Simulation summary

formula & space group & method & L* & CIE 1976 a* coordinate & b* & C* \\
\hline
BaAg$_3$Zn & P6$_3$/mmc & r2SCAN meta-GGA & 84 & 1 & -1 & 2 \\